Simulation summary

Crystal; System; Theory; Remark; Molecular adsorption energy (negative if bound) [eV]
amorphous Si3N4 with 4.3 NH2 and 4.3 NH per nm²; "WF6 adsorbed on a full inhibitor layer of acetylacetone (enol) (bound by Hacac + NH2* → C5H7O2* + NH3; 3.4 per nm²), 1.16 nm² cell"; HSE06-D3(BJ)//r²SCAN+rVV10; "not checked against measurements; one patch of a glass that a learned potential made; the slab has a lower form"; -0.34
a-HfO₂ with an OH site density of 6.7 sites/nm²; "(cyclopentadienyl)tris(dimethylamido)hafnium adsorbed on a full inhibitor layer of trichloro(propyl)silane (bound by Si(nPr)Cl3 + H* → SiC3H7Cl2* + HCl; 2.5 per nm²), supercell area of 1.19 nm²"; r²SCAN+rVV10; "not checked against measurements; one patch of a glass that a learned potential made"; -0.79
a-SiO₂ with an OH site density of 4.1 sites/nm²; "bis(acetylacetonato)dicarbonylruthenium adsorbed on a full inhibitor layer of (dimethylamino)trimethylsilane (bound by SiMe3(NMe2) + H* → SiC3H9* + C2H7N; 2.8 per nm²), less one molecule per cell,, supercell area of 1.45 nm²"; ωB97M-V//r²SCAN+rVV10; "not checked against measurements; crowded by its periodic images; one patch of a glass that a learned potential made; the slab has a lower form"; -0.84
bare (110) face of tungsten; "tricarbonyl(cycloheptatriene)molybdenum adsorbed on a full inhibitor layer of acetylacetone (enol) (bound by Hacac → C5H7O2* + ½ H2; 2.7 per nm²), less one molecule per cell,, supercell area of 1.48 nm²"; r²SCAN+rVV10; not checked against measurements; -4.14
bare (0001) face of ruthenium; "RuO4 adsorbed on a full inhibitor layer of isopropanol (bound by iPrOH → C3H7O* + ½ H2; 3.8 per nm²), less one molecule per cell,, supercell area of 1.57 nm²"; rev-vdW-DF2//r²SCAN+rVV10; not checked against measurements; -4.09
hydroxylated m-ZrO₂(1̄11) surface (4.5 bridging OH/nm²); Mo(C6H6)2 adsorbed, supercell area of 1.33 nm²; HSE06-D3(BJ)//r²SCAN+rVV10; "not checked against measurements; a structure isn't fully relaxed"; -1.08
amorphous WO3 with 4.1 OH per nm² (a model of tungsten's native oxide); "bis(ethylcyclopentadienyl)ruthenium adsorbed on a full inhibitor layer of butylphosphonic acid (bound by BuPO3H2 + OH* → PC4H10O3* + H2O; 1.4 per nm²), less one molecule per cell,, 1.46 nm² cell"; r²SCAN+rVV10; "not checked against measurements; one patch of a glass that a learned potential made"; -1.37
bare (111) face of copper; "pentakis(dimethylamido)tantalum adsorbed on a full inhibitor layer of butanethiol (bound by BuSH → C4H9S* + ½ H2; 6.1 per nm²), less one molecule per cell,, supercell area of 1.48 nm²"; optB88-vdW//r²SCAN+rVV10; not checked against measurements; -0.81
amorphous Al2O3 with 7.2 OH per nm²; "MoO2Cl2 adsorbed on a full inhibitor layer of benzenethiol (bound by PhSH + OH* → C6H5S* + H2O; 2.7 per nm²), 1.11 nm² cell"; HSE06-D3(BJ)//r²SCAN+rVV10; "not checked against measurements; one patch of a glass that a learned potential made; the slab has a lower form"; -1.43
bare TiN(100); TiI4 adsorbed, 1.16 nm² cell; rev-vdW-DF2//r²SCAN+rVV10; not checked against measurements; -3.84
bare (110) face of molybdenum; methoxo(methyl)bis(methylcyclopentadienyl)hafnium adsorbed, supercell area of 1.12 nm²; RPBE//r²SCAN+rVV10; "not checked against measurements; crowded by its periodic images; the adsorbed molecule has a nearly broken bond"; 0.68
bare C54-phase TiSi₂(001); 3-hexyne adsorbed, supercell area of 1.57 nm²; optB88-vdW//r²SCAN+rVV10; "not checked against measurements; the adsorbed molecule has a nearly broken bond; the slab has a lower form"; -2.72
bare (111) face of platinum; "HfCl4 adsorbed on a full inhibitor layer of bis(dimethylamino)dimethylsilane (bound by SiMe2(NMe2)2 → SiC6H17N2* + ½ H2; 1.2 per nm²), less one molecule per cell,, supercell area of 1.67 nm²"; r²SCAN+rVV10; "not checked against measurements; a better pose may have been missed"; -2.48
bare (0001) face of cobalt; "MoCl5 adsorbed on a full inhibitor layer of acetic acid (bound by AcOH → C2H3O2* + ½ H2; 6.8 per nm²), less one molecule per cell,, supercell area of 1.47 nm²"; rev-vdW-DF2//r²SCAN+rVV10; "not checked against measurements; it binds more strongly between the inhibitors; the adsorbed precursor is ionized, so this holds only at about one per cell"; -1.48
Si(100)-2×1:H, with a single H on every dimer atom; bis(cyclopentadienyl)dihydridomolybdenum adsorbed, supercell area of 1.18 nm²; HSE06-D3(BJ)//r²SCAN+rVV10; not checked against measurements; -0.64